Calculated properties

BEEF-vdW run on Sr2Mg4SnGe3 (P-4m2) finished: density of electronic states g(E) within roughly 0.4 eV on either side of the Fermi level = 0.222 states/eV per atom
DFT-HSE06 run on orthorhombic La2CoO4 finished: density of electronic states g(E) within roughly 0.4 eV on either side of the Fermi level = 0.001 states/eV per atom, highest spin moment of any atom = 2.617 μB [experiment: ordered moment 2.9 μB (for Co)]
rev-vdW-DF2 run on Ag3Zn4Al2 (C2/m, #12) finished: density of electronic states g(E) within roughly 0.4 eV on either side of the Fermi level = 0.280 states/eV per atom
DFT-HSE06 run on Zr12AgAl3 (P4/mmm, #123), neutral Al on the Zr site (site 5 of 5), calculated in a cell of 32 atoms finished: density of electronic states g(E) within roughly 0.4 eV on either side of the Fermi level = 0.760 states/eV per atom
r2SCAN-L run on CaPd4Ga6 (P-6m2, #187) finished: density of electronic states g(E) within roughly 0.4 eV on either side of the Fermi level = 0.354 states/eV per atom
DFT-r2SCAN run on Pd2Au7CuSn6 (Pm, #6) finished: density of electronic states g(E) within roughly 0.4 eV on either side of the Fermi level = 0.341 states/eV per atom
HSEsol run on Mn5Si3-type Y5Si3, Cd at the Si position, 1 out of 18 finished: density of electronic states g(E) within roughly 0.4 eV on either side of the Fermi level = 0.475 states/eV per atom
DFT-PBEsol run on Ti2CoNi2Si4 (P-3m1, #164) finished: density of electronic states g(E) within roughly 0.4 eV on either side of the Fermi level = 0.469 states/eV per atom
DFT-PBEsol run on Nb4VN5 (P-6m2, #187), neutral vanadium vacancy, calculated in a cell of 40 atoms finished: density of electronic states g(E) within roughly 0.4 eV on either side of the Fermi level = 0.286 states/eV per atom, spin polarisation near the Fermi level = 15.22 %, total spin magnetic moment of the cell = 1.411 μB, highest spin moment of any atom = 0.364 μB
DFT-r2SCAN run on Hf5Ti2C7 (C2/m), N substituting for C (site 2 of 4), 1 in 21 finished: density of electronic states g(E) within roughly 0.4 eV on either side of the Fermi level = 0.124 states/eV per atom
r2SCAN+SOC run on A15 Ti3Ir (Pm-3n, #223), Zn at the Ir position, 1 out of 8 finished: density of electronic states g(E) within roughly 0.4 eV on either side of the Fermi level = 1.221 states/eV per atom
DFT (LDA) run on Ni7GaAs2 (I4/mmm, #139) finished: density of electronic states g(E) within roughly 0.4 eV on either side of the Fermi level = 0.595 states/eV per atom